First-principles data

r²SCAN+rVV10 predicts that a random alloy of BaAgBi0.733P0.267 in P63/mmc has a volume of 30.9 Å³ per atom.